Relaxed structures from a DFT study of interstitial B in Mg3CdTe4 (P-43m)

They can include metastable forms and reference structures, such as a clean host or a free molecule. Learned potentials proposed many of the starting structures, and made any amorphous part.

A periodic cell (BCd6Mg18Te24, charge -1, net moment 2 μB), relaxed in DD-RSH-CAM with forces of up to 0.14 eV/Å left:
49
Lattice="6.4584 -6.4584 6.4584 6.4584 -6.4584 -6.4584 6.4584 12.9167 0" pbc="T T T"
Te 8.179 -4.861 -4.796
Te 11.261 4.811 -4.817
Te 11.175 -1.356 -4.703
Mg 10.473 -6.017 -3.675
Mg 9.632 6.453 -3.277
Mg 6.52 -3.279 -3.229
Mg 12.595 -3.198 -3.181
Mg 12.965 3.328 -3.163
Mg 9.55 0.182 -3.118
Te 4.707 1.592 -1.947
Te 8.273 -7.988 -1.793
Te 14.448 -1.63 -1.67
Te 7.964 4.872 -1.659
Te 11.268 8.033 -1.698
Te 8.032 -1.589 -1.59
Te 17.728 1.555 -1.587
Te 11.227 1.777 -1.593
Te 11.267 -4.78 -1.334
Cd 12.961 6.335 -0.153
Cd 6.082 -0.129 -0.115
Mg 16.089 3.245 -0.086
Cd 13.005 -6.585 0.015
Mg 16.082 -3.166 -0.024
Cd 0.059 -0.025 0.045
Cd 12.854 0.043 -0.041
Mg 9.573 3.332 0
Cd 6.366 6.55 0.002
Mg 9.636 9.551 -0.042
Mg 9.554 -3.191 0.121
Mg 3.912 2.819 0.414
B 5.761 1.587 1.52
Te 11.296 -8.213 1.615
Te 7.975 -4.9 1.616
Te 14.498 -4.743 1.618
Te 11.163 -1.505 1.64
Te 14.511 1.658 1.606
Te 11.242 4.852 1.607
Te 4.806 -1.968 1.661
Te 8.023 1.731 1.735
Te 8.032 8.09 1.669
Mg 9.595 -6.589 3.07
Mg 12.818 -3.157 3.13
Mg 12.851 3.227 3.191
Mg 9.646 6.451 3.241
Mg 6.533 -3.305 3.373
Mg 9.516 -0.058 3.36
Te 11.18 1.681 4.785
Te 14.532 4.756 4.807
Te 8.223 -1.822 4.997

A periodic cell (BCd6Mg18Te24, charge +2, net moment 1 μB), relaxed in HSE06 with forces of up to 0.13 eV/Å left:
49
Lattice="6.4584 -6.4584 6.4584 6.4584 -6.4584 -6.4584 6.4584 12.9167 0" pbc="T T T"
Te 8.129 1.68 -4.821
Te 11.292 4.88 -4.748
Te 8.371 -4.516 -4.577
Te 11.156 -1.827 -4.596
B 9.064 -2.465 -3.895
Mg 9.875 -6.48 -3.156
Mg 6.275 -3.235 -3.173
Mg 9.725 0.185 -3.219
Mg 12.951 3.277 -3.192
Mg 9.635 6.486 -3.182
Te 8.334 -1.829 -1.788
Te 11.268 -11.174 -1.675
Te 8.156 -8.053 -1.661
Te 4.881 1.602 -1.742
Te 1.67 -1.624 -1.588
Te 14.606 -1.601 -1.633
Te 11.338 1.691 -1.598
Te 8.074 4.804 -1.574
Te 11.248 8.056 -1.562
Te 11.46 -4.927 -1.547
Mg 3.313 3.244 -0.189
Cd 6.572 6.677 -0.184
Cd 6.515 -6.473 -0.009
Mg 16.163 -3.158 0.045
Cd 12.965 0.019 -0.012
Cd 6.399 0.121 0.035
Mg 9.761 3.28 0.037
Mg 16.114 3.252 0.027
Cd 13.05 -6.56 0.112
Mg 9.872 -3.358 0.055
Mg 9.674 9.661 0.058
Te 11.272 -8.094 1.644
Te 8.123 -4.823 1.611
Te 4.897 -1.647 1.579
Te 11.335 -1.611 1.611
Te 8.166 1.608 1.582
Te 14.554 1.648 1.655
Te 11.343 4.859 1.659
Te 8.061 8.083 1.687
Mg 9.658 -6.471 3.197
Mg 6.537 -3.216 3.194
Mg 12.953 -3.183 3.193
Mg 9.731 -0.021 3.195
Mg 12.941 3.244 3.24
Mg 9.726 6.469 3.219
Mg 6.606 3.107 3.34
Te 8.139 -1.623 4.791
Te 11.221 1.692 4.812
Cd 12.619 6.264 6.183

A periodic cell (BCd6Mg18Te24, charge +2, net moment 1 μB), relaxed in DD-RSH-CAM:
49
Lattice="6.4584 -6.4584 6.4584 6.4584 -6.4584 -6.4584 6.4584 12.9167 0" pbc="T T T"
Te 8.134 1.685 -4.816
Te 11.289 4.876 -4.749
Te 8.365 -4.52 -4.585
Te 11.145 -1.827 -4.598
B 9.062 -2.474 -3.896
Mg 9.871 -6.476 -3.15
Mg 6.273 -3.24 -3.174
Mg 9.73 0.19 -3.214
Mg 12.95 3.278 -3.195
Mg 9.638 6.485 -3.186
Te 8.335 -1.829 -1.8
Te 11.266 -11.176 -1.678
Te 8.157 -8.058 -1.666
Te 4.882 1.604 -1.744
Te 1.672 -1.63 -1.596
Te 14.609 -1.609 -1.638
Te 11.338 1.696 -1.596
Te 8.083 4.8 -1.581
Te 11.242 8.057 -1.565
Te 11.46 -4.923 -1.543
Mg 3.31 3.239 -0.195
Cd 6.579 6.674 -0.182
Cd 6.513 -6.473 -0.008
Mg 16.163 -3.161 0.043
Cd 12.967 0.015 -0.009
Cd 6.394 0.127 0.05
Mg 16.116 3.25 0.025
Mg 9.76 3.279 0.036
Cd 13.055 -6.564 0.114
Mg 9.868 -3.354 0.052
Mg 9.675 9.665 0.056
Te 11.267 -8.1 1.649
Te 8.128 -4.818 1.616
Te 4.885 -1.649 1.591
Te 11.33 -1.616 1.614
Te 8.169 1.62 1.592
Te 14.559 1.651 1.657
Te 11.335 4.856 1.663
Te 8.067 8.092 1.688
Mg 9.66 -6.471 3.198
Mg 6.534 -3.217 3.194
Mg 12.953 -3.182 3.194
Mg 9.735 -0.017 3.195
Mg 12.94 3.243 3.236
Mg 9.721 6.472 3.217
Mg 6.597 3.113 3.34
Te 8.147 -1.627 4.782
Te 11.223 1.694 4.812
Cd 12.635 6.272 6.192

A periodic cell (BCd6Mg18Te24, charge +2, atomic moments summing to 0.4 μB), relaxed in r2SCAN+rVV10:
49
Lattice="6.4584 -6.4584 6.4584 6.4584 -6.4584 -6.4584 6.4584 12.9167 0" pbc="T T T"
Te 8.133 1.68 -4.819
Te 11.295 4.882 -4.744
Te 8.352 -4.517 -4.592
Te 11.168 -1.811 -4.603
B 9.074 -2.471 -3.888
Mg 9.877 -6.474 -3.169
Mg 6.275 -3.236 -3.169
Mg 9.726 0.178 -3.219
Mg 12.952 3.275 -3.19
Mg 9.635 6.485 -3.179
Te 8.32 -1.813 -1.778
Te 11.268 -11.173 -1.673
Te 8.16 -8.049 -1.667
Te 4.881 1.6 -1.744
Te 1.669 -1.625 -1.582
Te 14.608 -1.602 -1.632
Te 11.333 1.693 -1.596
Te 8.071 4.806 -1.569
Te 11.248 8.053 -1.56
Te 11.463 -4.928 -1.545
Mg 3.321 3.243 -0.183
Cd 6.556 6.668 -0.176
Cd 6.517 -6.473 -0.012
Mg 16.164 -3.158 0.048
Cd 12.964 0.021 -0.014
Cd 6.415 0.106 0.011
Mg 9.76 3.282 0.039
Mg 16.111 3.252 0.029
Cd 13.051 -6.563 0.116
Mg 9.87 -3.354 0.051
Mg 9.673 9.656 0.06
Te 11.269 -8.095 1.648
Te 8.123 -4.822 1.61
Te 4.899 -1.646 1.571
Te 11.336 -1.61 1.61
Te 8.164 1.607 1.576
Te 14.552 1.646 1.657
Te 11.344 4.861 1.66
Te 8.055 8.081 1.683
Mg 9.655 -6.47 3.199
Mg 6.536 -3.214 3.193
Mg 12.953 -3.183 3.195
Mg 9.73 -0.021 3.192
Mg 12.939 3.243 3.244
Mg 9.724 6.472 3.216
Mg 6.608 3.106 3.337
Te 8.144 -1.628 4.794
Te 11.218 1.69 4.813
Cd 12.625 6.271 6.191

A periodic cell (BCd6Mg18Te24, atomic moments summing to 0.5 μB), relaxed in r2SCAN+rVV10:
49
Lattice="6.4584 -6.4584 6.4584 6.4584 -6.4584 -6.4584 6.4584 12.9167 0" pbc="T T T"
Te 7.982 -4.922 -4.901
Te 11.23 -1.63 -4.789
Te 8.036 1.646 -4.802
Te 11.093 4.859 -4.655
Mg 6.468 -3.263 -3.258
Mg 9.616 -6.427 -3.237
Mg 12.881 -3.213 -3.211
Mg 9.648 0.023 -3.217
Mg 12.84 3.285 -3.195
Mg 9.57 6.577 -3.136
Te 2.456 -2.086 -2.057
Te 4.934 -4.902 -1.583
Te 11.221 -4.803 -1.64
Te 8.066 -1.646 -1.643
Te 14.519 -1.626 -1.62
Te 11.241 1.643 -1.617
Te 4.855 1.707 -1.562
Te 17.585 1.749 -1.618
Te 14.546 4.817 -1.631
Te 8.037 4.863 -1.588
Cd 12.953 -6.41 -0.096
Mg 9.637 -3.223 0.022
Cd 19.072 -0.07 -0.026
Cd 6.473 -0.005 0.002
Cd 12.887 0.007 0.009
Mg 9.64 3.24 0.002
Cd 6.391 6.46 0.027
Mg 16.096 -3.19 0.064
Mg 3.167 3.208 0.071
Mg 16.051 3.267 0.096
Cd 12.967 6.371 0.067
Mg 3.469 -3.399 0.221
Te 11.386 -8.079 1.535
Te 11.247 -1.634 1.636
Te 11.181 4.876 1.639
Te 8.005 8.142 1.646
Te 8.067 -4.827 1.695
Te 4.869 -1.582 1.72
Te 8.065 1.649 1.656
Te 14.398 1.687 1.691
Mg 9.953 -6.285 3.079
Mg 12.903 -3.176 3.246
Mg 9.672 0.009 3.223
Mg 6.438 -3.224 3.325
Mg 12.727 3.305 3.321
Mg 9.609 6.516 3.259
Te 8.132 -1.641 4.83
Te 11.185 1.624 4.897
B 13.402 4.933 4.968

A periodic cell (BCd6Mg18Te24, atomic moments summing to 0.5 μB), relaxed in r2SCAN+rVV10:
49
Lattice="6.4584 -6.4584 6.4584 6.4584 -6.4584 -6.4584 6.4584 12.9167 0" pbc="T T T"
Cd 12.971 6.381 -6.356
Te 11.122 -1.764 -4.856
Te 11.166 4.811 -4.875
Te 8.113 -4.88 -4.789
Te 8.054 1.642 -4.812
Mg 6.44 -3.25 -3.291
Mg 9.633 -0.053 -3.266
Mg 12.738 3.146 -3.308
Mg 9.673 -6.523 -3.196
Mg 9.593 6.411 -3.228
Te 8.043 -1.672 -1.661
Te 14.464 -1.626 -1.691
Te 4.777 1.617 -1.712
Te 14.451 4.761 -1.682
Te 11.298 8.023 -1.721
Te 11.266 -4.85 -1.648
Te 11.166 1.606 -1.629
Te 7.944 4.923 -1.573
Te 11.399 -11.32 -1.524
Mg 3.467 -3.072 -0.198
Mg 16.052 -3.257 -0.064
Cd 6.487 0.069 -0.093
Mg 3.14 3.144 -0.074
Mg 16.118 3.224 -0.053
Mg 9.595 3.28 -0.057
Cd 6.478 -6.466 -0.023
Cd 12.904 -6.451 0
Mg 9.679 -3.238 -0.037
Cd 12.88 0.04 -0.036
Cd 6.13 6.53 0.028
B 6.93 7.97 1.502
Te 11.25 -8.106 1.598
Te 8.08 -4.818 1.615
Te 11.271 -1.642 1.583
Te 4.918 -1.536 1.609
Te 14.551 1.628 1.603
Te 8.053 1.669 1.575
Te 11.309 4.769 1.569
Te 8.91 8.504 2.056
Mg 9.589 -0.053 3.11
Mg 9.639 -6.492 3.189
Mg 6.44 -3.25 3.212
Mg 12.892 -3.189 3.231
Mg 6.388 3.206 3.165
Mg 12.88 3.153 3.194
Mg 9.933 6.26 3.41
Te 11.1 1.64 4.669
Te 8.05 -1.643 4.796
Te 14.504 4.774 4.8
